Calculated properties

- orthorhombic LiNiCr(PO$_4$)$_2$ (Pmma), temperature: 300: r²SCAN+U (remark: without scattering by spins) phonon thermal conductivity κ$_{ph}$ in the direction where it is highest, from the Boltzmann equation with r2SCAN+U at 300 K 6.53 W m-1 K-1, directionally averaged isotopically pure lattice thermal conductivity κ$_{lat}$ at 300 K from the Boltzmann transport equation with r²SCAN+U 5.81 W m-1 K-1, BTE-calculated LTC along the a axis at 300 K using r2SCAN+U 5.68 W m-1 K-1, κ$_{lat}$,b (300 K, BTE, r²SCAN+U) 6.53 W m-1 K-1, r²SCAN+U Boltzmann transport lattice thermal conductivity κ$_{lat}$ along [001] at 300 K 5.11 W m-1 K-1
- ZrTiO4 (P2/c): HSE06 hybrid DFT mean atomic volume 10.5 A^3/atom
- orthorhombic RbKPdP$_2$ (Cmcm): r²SCAN+rVV10 incompressibility 26 GPa
- rhombohedral Bi$_4$Te$_5$S (R$\bar{3}$m): r²SCAN+rVV10 calculated band gap E$_g$ 0.53 eV
- rhombohedral CaHf$_5$TiTaCo$_7$Sb$_7$As (R3m), temperature: 300: HSE06 hybrid DFT 4ph share of the total scattering rate of heat-carrying phonons at 300 K (HSE06 phonon BTE) 2.8 %, phonon mean free path at 50% cumulative lattice thermal conductivity at 300 K (BTE, HSE06) 57.1 nm
- cubic ZrRhAs (F$\bar{4}$3m): r2SCAN meta-GGA mass density 7.98 g cm⁻³, decomposition energy ΔE$_d$ (compound minus competing phases) 9 meV per atom, cohesion energy 5.82 eV/atom
- rhombohedral InS (R3m): r²SCAN+rVV10 calculated band gap E$_g$ 1.21 eV [experimental value: InS (orthorhombic, Pnnm): band gap = 1.9 eV]
- rock-salt AlP (Fm-3m): r2SCAN meta-GGA incompressibility 110 GPa [experimental value: AlP (F-43m): bulk modulus = 95 GPa]
- rhombohedral MgCdSe$_4$ (R$\bar{3}$): r²SCAN+rVV10 magnetic moment per atom 0.00 Bohr magnetons per atom
- tetragonal KBe$_2$Bi$_2$ (I4/mmm): r2SCAN meta-GGA incompressibility 31 GPa
- cubic Ge$_3$P$_4$ (P$\bar{4}$3m): HSE06 hybrid DFT calculated band gap E$_g$ 0.78 eV
- CrB2 (P63/mmc), spin-orbit: if heavy: phonons alone in r²SCAN, at 300 K resistivity due to phonon scattering at 300 K, calculated with the r2SCAN functional and any correction for spin-orbit interaction 20.23 micro-ohm cm, conduction-electron mean free path at 300 K calculated with r2SCAN plus any correction for spin-orbit interaction 17.8 nm